First-principles data

| formula | symmetry | method | result |
|---|---|---|---|
| Cs₂MgMnF₆ (cesium magnesium manganese fluoride) | R3m, No. 160 | HSE06 | computed lowest direct bandgap 6.08 eV |
| SrAuNpTe₃ (strontium gold neptunium telluride) | Cmcm, No. 63 | HSE06 | computed E_gap 1.00 eV |
| BaSb2F12 | P-1 | r2SCAN+rVV10 | elastic constant C44 20.8 GPa; elastic constant C55 16.3 GPa; elastic constant C66 20.4 GPa; elastic constant C14 -3.5 GPa; elastic constant C15 5.4 GPa; elastic constant C16 -5.6 GPa |
| Fe1 H2 O6 P2 Rb1 | P6₃mc, No. 186 | r2SCAN+U | energy separation to the next valence band of the same spin 0.00 eV |
| RbTlTeCl6 | P-31c | r2SCAN+rVV10 | EFG Vzz (Rb) 2.74 ×10²¹ V/m²; asymmetry parameter of the electric field gradient at Rb 0.00; magnitude of CQ(Rb) 8.85 MHz; highest-frequency Rb NQR line 4.43 MHz; EFG Vzz (Tl) 7.43 ×10²¹ V/m²; asymmetry parameter of the electric field gradient at Tl 0.00 |
| Zn3InSb3 | R-3 | r2SCAN+rVV10 | real part ε1 of the complex permittivity for 633 nm light 8.2; absorptive part ε2 of the complex permittivity for 633 nm light 17 |
| CaMg2Ni2 | I4/mmm | r2SCAN | mean atoms-in-molecules (AIM) charge on Ca 1.37 e; mean atoms-in-molecules (AIM) charge on Mg 1.37 e; mean atoms-in-molecules (AIM) charge on Ni -2.06 e |
| Ca₂ZnMnO₅ (calcium zinc manganese oxide) | Cmc2₁, No. 36 | r2SCAN+U | magnetic moment on the manganese atom 2.69 μ_B |
| C₂₀H₂₄N₈O₆S₆ | P-1, No. 2 | r2SCAN+rVV10 | me*[010] 2.3 mₑ |
| Cs₂ZnCl₄ (cesium zinc chloride) | Pnma, No. 62 | r2SCAN+rVV10 | electron DOS mass mde 0.43 mₑ; conduction band effective density of states Nc at 300 K 7e+18 cm⁻³; energy separation to the next conduction band 0.72 eV; hole effective mass mp* 1.9 mₑ; density-of-states mass md* for holes 3.3 mₑ; valence-band effective DOS at 300 K 1.5e+20 cm⁻³ |
| Ba₄PbTi₃O₁₂ (barium lead titanium oxide) | Im-3m, No. 229 | HSE06 | bandgap calculated with spin–orbit coupling (SOC) 2.95 eV |
| Mn4 O7 Si1 | P6₃, No. 173 | r2SCAN+U | electron mass parallel to the c-axis 6.3 mₑ |